Within RPA+rSE@PBEsol//r2SCAN+rVV10, Hf(NMe2)4 adsorbed on fluorinated monoclinic HfO2(-111), with 18.3 F per nm² (adsorbed without dissociation, 0.76/nm²) (remark: not checked against measurements; the surface is metastable, as it has a lower form; a bond of the surface opens) is found to have a binding energy to the surface (negative if bound) of -2.59 eV.

An H atom (neighbours Zn at 1.67 Å (which has 4 O); nearest O at 2.22 and 2.55 Å) with the most spin in its sphere at interstitial H (charge 0; as H on metal; nearest metals Zn at 1.7 Å, Zn at 2.3 Å, Ga at 2.9 Å, Ga at 3.2 Å and Ga at 3.3 Å) in amorphous In-Ga-Zn oxide (In:Ga:Zn = 3:2:1) was studied in r²SCAN (remark: a learned potential made the glass; the structure isn't a minimum in HSE06; this form is never the stable one in HSE06), where its s-projected atomic spin population (PAW sphere) equals 0.210 electrons.

Within DD-r2SCAN, Ti_Ga-O_i in monoclinic gallia (lowest-energy configuration for each charge state) (remark: the pair may not be bound; not checked against measurements) is found to have a charge-state +2 relaxation volume, Fermi level pinned to the valence band edge of 9.3 Å^3 and a ΔV_rel (q = +2, E_F = E_C) of 23.6 Å^3.

An O atom (bonded to 2 In and 1 Zn; 3.56 Å from the defect) at interstitial H (charge -1; as H on metal; nearest metals In at 1.8 Å, Ga at 1.8 Å, Zn at 2.8 Å, Ga at 3.0 Å and In at 3.1 Å) in amorphous InGaZnO_x (In/Ga/Zn molar ratio 2/3/1) was studied in r²SCAN (remark: not checked against measurements; a learned potential made the glass; usually not the lowest form at this charge; without the cell's charged background, about 0.2 eV higher per unit of positive charge; with the core hole its sign may differ), where its initial-state O 1s core-level binding energy shift relative to the O average in the defect-free film equals -0.75 eV and its O 1s binding energy shift in the initial-state approximation, relative to the same atom without the defect equals -0.08 eV.

Within LAK on r2SCAN geometries, an O atom (bonded to 1 In and 2 Ga; 2.98 Å from the defect) at an O vacancy holding one H (charge +1; as H on metal; the missing O was bonded to 2 In and 1 Ga; nearest metals Ga at 1.9 Å, In at 2.4 Å, In at 2.9 Å, Zn at 3.3 Å and Zn at 4.0 Å) in low-density amorphous InGaZnO4 (4.75 g/cm³) (remark: such values missed their lab check; a learned potential made the glass) is found to have an oxygen-17 quadrupolar coupling C_Q of 4.51 MHz.

Within transition-state theory on r2SCAN+rVV10, (cyclopentadienyl)tris(dimethylamido)hafnium adsorbed on a full inhibitor layer of CF3COOH (bound by CF3COOH → C2OF3* + O* + ½ H2; 3.4 per nm²), less one molecule per cell, on bare W(110) (1.48 nm² cell) (remark: not checked against measurements; with estimated vibrations) is found to have an activation energy of non-dissociative desorption at 250 °C (Arrhenius) of 1.54 eV, a log10 of the desorption prefactor of the molecularly adsorbed species in s⁻¹ at 250 °C of 24.0, a base-10 logarithm of the rate constant for desorption of the intact molecule in s⁻¹ at 150 °C of 5.7, a base-10 logarithm of the rate constant for desorption of the intact molecule in s⁻¹ at 250 °C of 9.2 and a base-10 logarithm of the rate constant for desorption of the intact molecule in s⁻¹ at 350 °C of 11.6.

Within RPBE ΔSCF on r2SCAN+rVV10 geometries, a surface Ru atom (bonded to 6 Al and 4 Ru, and to S of the adsorbate; 0.1 Å above the adsorbate-free surface's top heavy atom; one of 2 alike) beside intact adsorbed MeSH on RuAl(110) (clean surface) (areal coverage of 1.00 per square nanometer) (remark: its lab check passed, but had no case like this; its calibration, in a metal, may not carry over; at best metastable, as a reacted form is lower) is found to have a Ru 3d5/2 core-level binding energy relative to E_F (calibrated against one experimental peak) of 278.91 eV.

Within rev-vdW-DF2, solid Co(C6H12N3S2)3 (C6H12N3S2 has SMILES CN(C)C(=S)N=C([S-])N(C)C) (molecular crystal, space group Pca21, 4 formula units per primitive cell) (remark: this method missed its lab check on differences between like compounds; this functional's sublimation energies depend on the pseudopotentials) is found to have a static-lattice sublimation energy of 238.6 kJ/mol, a Δ_subH at 298 K of 231.5 kJ/mol, an E(unrelaxed isolated molecule) − E(crystal per molecule) of 255.6 kJ/mol and a conformational energy change from the in-crystal to the relaxed gas-phase geometry of -17.0 kJ/mol.

Within r2SCAN on r2SCAN+rVV10 geometries, reacted Si2Cl6 (split into 2 × ClSi (on Mo) and 4 × Cl (on Mo)) on clean Mo(110) (areal coverage of 0.89 per square nanometer) (remark: other products may be lower) is found to have a post-adsorption work function φ of 4.83 eV.

Within rev-vdW-DF2, O adsorbed on a freestanding phosphorene monolayer (remark: not checked against measurements) is found to have an E_form (neutral, from O2 gas) of -2.18 eV.

The twin lamella three spacings thick on (111) in ZnS (F-43m) (both faces together) was studied in HSE06 on r2SCAN geometries (remark: not checked against measurements), where its fault energy per unit area equals 5.0 mJ/m².

An O atom (bonded to 4 In; 3.79 Å from the defect) at an O vacancy holding one H (charge +1; as H on metal; the missing O was bonded to 3 In; nearest metals In at 2.0 Å, In at 2.3 Å, In at 2.4 Å, In at 3.1 Å and In at 3.6 Å) in amorphous InGaZnO_x (In/Ga/Zn molar ratio 10/1/1) was studied in LAK on r2SCAN geometries (remark: such values missed their lab check; a learned potential made the glass), where its oxygen-17 quadrupolar coupling C_Q equals -2.70 MHz.

gaseous SbO(OH)2⁻ (singlet, anion of: dihydroxooxoantimony) was studied in ωB97X-D3(BJ), where its zero-point vibrational energy (ZPVE) equals 0.787 eV, its lowest harmonic vibrational frequency equals 171 1/cm and its largest harmonic wavenumber equals 3825 1/cm.

a near-interface Si vacancy in a pseudomorphic Si0.75Ge0.25/Si(001) heterostructure (Δz = 0.7 Å into Si from interface 1, site with coordination 4 (all Si)) was studied in HSE (remark: one site in one model; a nearby site is lower; a lower state of another sort isn't counted; this method missed its lab check), where its energy of the -1/-2 charge transition level above the valence-band maximum of silicon equals 0.79 eV and its energy from the -1/-2 defect level up to the conduction band minimum of silicon equals 0.33 eV.

a single layer of NbOI2-type NbOCl2 (ε_xx = ε_yy = +2%, non-polar configuration with a and b of the polar phase) was studied in LDA (remark: not checked against measurements), where its total energy with respect to the polar structure equals 63.64 meV per 8-atom cell.

The point defect Be_Ga in gallium aluminum nitride (GaAl7N8) (Cm) (alloy with ordered site occupancies) was studied in DD-RSH-CAM, where its nearest-neighbour distance d_NN of Be (neighbour: N), charge 0 equals 1.72 Å, its displacement of Be from the lattice site in charge state 0 equals 0.42 Å, its nearest-neighbour distance d_NN of Be (neighbour: N), charge -1 equals 1.83 Å and its displacement of Be from the lattice site in charge state -1 equals 0.02 Å.

C2* on Si-terminated IrSi(011) (setting with b < a < c) was studied in RPBE//rev-vdW-DF2 (remark: the same calculation in rev-vdW-DF2 missed its lab check), where its formation energy referenced to gas-phase CH4 and H2 equals 4.87 eV.

Within r2SCAN-D4/SMD//B3LYP-D4, the aqueous cleavage of the Si-O bond of SiF3-OB(OH)3⁻ (a cluster model of borosilicate glass) by F⁻ (3 further explicit waters, etchant at 1 mol/L, an alternative to the lowest path found, associative path) (remark: this method missed its lab check; continuum solvation is poor at so high a charge) is found to have a Δ‡G at 25 °C (greatest increase from the reactants or any preceding local minimum) of 35.4 kJ/mol.

A Cl atom (in Cl3Hf; bonded to Hf; Cl-Hf 2.29 Å; one of 2 alike) of the adsorbed product of the step Si-H* + HfCl4 → Si-HfCl3* + HCl on 4H-SiC(0001), with one H on each top Si atom (coverage 1.02 per nm²) was studied in HSE06 ΔSCF on r2SCAN+rVV10 geometries (remark: its lab check passed, but had no case like this; the product may have lower forms), where its Cl 2p3/2 BE (vs. E_vac of the adsorbate-free surface, one-point calibration to experiment) equals 204.55 eV.

A C atom (bonded to 3 H and Si; one of 3 alike) of intact adsorbed SiMe3Cl on bare AlN(10-10) (coverage 1.08 per nm²) was studied in PBEsol ΔSCF on r2SCAN+rVV10 geometries (remark: its lab check passed, but had no case like this; at best metastable, as a reacted form is lower), where its C 1s BE (vs. E_vac of the adsorbate-free surface, one-point calibration to experiment) equals 289.69 eV.

Within RPBE//rev-vdW-DF2, an adlayer of NH2 on Si/Ti-terminated C54-TiSi2(131) (axes a < b < c) (1.11 nm² cell) (remark: not checked against measurements) is found to have an adsorbate formation energy averaged over the layer, 0.9 nm⁻², with chemical potentials set by NH3(g) and H2(g) of -0.63 eV, an adsorbate formation energy averaged over the layer, 3.6 nm⁻², with chemical potentials set by NH3(g) and H2(g) of -0.49 eV, an adsorbate formation energy averaged over the layer, 5.4 nm⁻², with chemical potentials set by NH3(g) and H2(g) of -0.42 eV, an adsorbate formation energy averaged over the layer, 7.2 nm⁻², with chemical potentials set by NH3(g) and H2(g) of -0.29 eV, an adsorbate formation energy averaged over the layer, 9.0 nm⁻², with chemical potentials set by NH3(g) and H2(g) of -0.21 eV and an adsorbate formation energy averaged over the layer, 10.9 nm⁻², with chemical potentials set by NH3(g) and H2(g) of -0.04 eV.

a vacuum-separated Hf0.5Zr0.5O2 (001) slab containing 6 cation planes and constructed from the non-centrosymmetric orthorhombic structure (space group Pca2_1) (c-axis polarization, alternating hafnium and zirconium planes, uptake of 1 H2O per face, negative face gaining 1 H⁺ from the positive face, both per 26 Å² cell) was studied in one-shot HSE06 on r2SCAN+rVV10 orbitals and geometries (remark: not checked against measurements; sensitive to the arrangement of H; the k-mesh can miss a band edge), where its electron affinity E_vac − E_C (bulk E_C, surface with positive bound polarization charge) equals 1.78 eV and its E_vac − E_CBM(bulk) at the negative polar face equals 0.69 eV.

Within r2SCAN+rVV10, wurtzite GaN alloyed with Sc at 50% of cation sites, where Sc-containing and Sc-free basal cation planes alternate (fully relaxed Ga24Sc24N48 supercell, single-domain) (remark: not checked against measurements) is found to have an elastic tensor component C11 of 269 GPa, an elastic tensor component C12 of 124 GPa, an elastic tensor component C13 of 123 GPa, an elastic tensor component C33 of 206 GPa and an elastic tensor component C44 of 58 GPa.

Within r²SCAN, v_Ti-H_i in tetragonal strontium titanium oxide (I4/mcm) (q = -3) is found to have a Bader atomic charge at a single O site (distance to defect centre: 1.5 Å) of -1.43 e, a Bader atomic charge at a single O site (distance to defect centre: 2.0 Å) of -1.23 e, a Bader atomic charge at a single O site (distance to defect centre: 2.1 Å) of -1.23 e, a 2-atom average of the O net atomic charge (Bader) at 2.2 Å from the defect center of -1.23 e, a Bader atomic charge at a single O site (distance to defect centre: 2.6 Å) of -1.22 e and a 2-atom average of the Sr net atomic charge (Bader) at 3.0 Å from the defect center of 1.62 e.

lone hafnium adatom on suspended monolayer 1H-WS2 with one W vacancy and its entire first S coordination shell of six atoms also vacant was studied in RPBE on r2SCAN+rVV10 geometries (remark: the same calculation in r2SCAN+rVV10 missed its lab check; the empty opening is metastable), where its binding strength at the deepest site, measured from the isolated atom (positive if bound) equals 8.66 eV, its relative energy of the permeation transition state (reference: isolated atom) equals -8.40 eV, its energy at the most stable site relative to an adatom on the pristine sheet equals -7.33 eV and its energy change from an adatom on the pristine sheet to the transition state for crossing the sheet equals -7.07 eV.

Within B3LYP-D4/C-PCM, the aqueous cleavage of the Si-N bond of Si(OH)3-NH2 (a cluster model of silicon nitride) by H2PO4⁻ (3 further explicit waters, etchant at 1 mol/L, associative path) (remark: this method missed its lab check; ωB97M-V's Si-N barriers are far below those from measured etch rates) is found to have a Gibbs free energy increase at 25 °C between the two points that define the ωB97M-V barrier of 22.2 kJ/mol.

The reaction O-H* + Ru(tmm)(CO)3 → O-Ru(CO)3(tmm·H)* (Ru(tmm)(CO)3 = tricarbonyl(trimethylenemethane)ruthenium) at a full inhibitor layer of aniline (bound by aniline + OH* → C6H6N* + H2O; 4.5 per nm²) on amorphous Al2O3 surface with an OH density of 7.2 nm⁻² (cell footprint 1.11 nm², gas pressure set to 10 Pa) was studied in transition-state theory on ωB97M-V//r2SCAN+rVV10 (remark: not checked against measurements; from a constrained structure, not a true saddle; one patch of a glass that a learned potential made; the final products' energy is unknown; the slab has a lower form; with estimated vibrations), where its log10(net TOF / s⁻¹) at 150 °C, without competing reactions equals -98.1, its log10(net TOF / s⁻¹) at 250 °C, without competing reactions equals -79.7 and its log10(net TOF / s⁻¹) at 350 °C, without competing reactions equals -67.2.

a single W adatom on monolayer WS2 (unreacted with the surface) was studied in rev-vdW-DF2 (remark: the same calculation in r2SCAN+rVV10 missed its lab check), where its −E_ads, relative to the free atom (positive for stable adsorption) equals 1.63 eV.

Within ωB97X-D3(BJ), the gas-phase CuCl···Si2H6 adduct formed prior to ligand exchange to CuH and SiH3SiH2Cl (spin singlet) is found to have a ΔS with respect to the free reactants at 298 K and 1 bar of -131.6 J/(mol K), a Cu–Si distance for the extra bond between the two reactants of 2.39 Å, an order of the additional copper-silicon bond between the two reacting species from Mayer analysis of 0.49 and a sum of Hirshfeld charges on the atoms of the first reactant of -0.08 e.

The reaction SiHCl3(g) → SiCl3* + H* (dissociative adsorption) at the two atoms of one dimer (bare Ge and bare Ge) on Si(001)-(2×1) with all other surface sites capped by H (2.36 nm² supercell) was studied in r2SCAN+rVV10 (remark: not checked against measurements), where its ΔE_ads before reaction (negative if bound) equals -0.35 eV and its ΔE_rxn from the separated reactants to the product equals -2.00 eV.

Within r2SCAN-D4//ωB97X-D3(BJ), the gas-phase dissociative ionization e⁻ + GeH2Me → GeHMe + H⁺ + 2 e⁻ (remark: not checked against measurements) is found to have a 0 K thermochemical threshold energy of 16.13 eV.

the electron-induced cleavage of a free IrO(OH) molecule into neutral IrO, the OH⁺ fragment ion and 2 outgoing electrons was studied in r2SCAN-D4//ωB97X-D3(BJ) (remark: not checked against measurements; a ground state's spin is unsure), where its 0 K thermochemical threshold energy equals 17.64 eV.